DFT results

At the r2SCAN+D3(BJ) level, HfTi4N5 [R-3m] (+1.5% uniaxial strain along [11-20]) shows a calculated energy band gap of 0.00 eV. At the DFT (PBE) level, trigonal TiWMo2S8 [P3m1] shows a calculated energy band gap of 0.00 eV. As measured, MgF2 (P42/mnm) has a band gap of 12.0 eV. According to hybrid DFT (HSE06), orthorhombic MgF2 [Pnma] has a calculated energy band gap of 8.30 eV. According to WC, monoclinic SnSi2C3 [Cm] ((001)-plane biaxial strain: -1.5%) has a calculated energy band gap of 0.67 eV. Measurements on SrSnO3 (perovskite, Pnma) at ambient pressure find an optical gap of 4.06 eV. At the HSE06@PBE level, cubic perovskite SrSnO3 (at 10 gigapascals) shows a calculated energy band gap of 3.90 eV. According to DFT (PBE), tetragonal HfZrO4 [P-4m2] (+2.25% [110]/[001] shear strain) has a calculated energy band gap of 4.30 eV. According to DFT (PBEsol), InGaAl2NAs3 [Amm2] has a calculated energy band gap of 0.00 eV. At the optB88-vdW level, orthorhombic Mo3ReS8 [Pmm2] (+3% [100] uniaxial strain, lateral dimensions fixed) shows a calculated energy band gap of 0.00 eV.